Ru monomer on Cu(111) with a quarter of the first-layer atoms replaced by Pb; r²SCAN+rVV10 (remark: this method missed its lab check on metal adatoms; the adatom is metastable, as it's lower once it enters or rearranges the surface; functionals disagree on its spin; the added element's arrangement is assumed); E<sub>b</sub> of the adatom relative to the free atom (negative = bound): -4.062 eV
W monomer on Mo(110) with a quarter of the first-layer atoms replaced by Co; r²SCAN+rVV10 (remark: this method missed its lab check on metal adatoms; the added element's arrangement is assumed); E<sub>b</sub> of the adatom relative to the free atom (negative = bound): -6.603 eV